Y₅In₂Te₂ (No. 64) by r2SCAN+rVV10 => C11 118 GPa, C12 40.0 GPa, C13 42.6 GPa, C22 115 GPa, C23 34.5 GPa, C33 110 GPa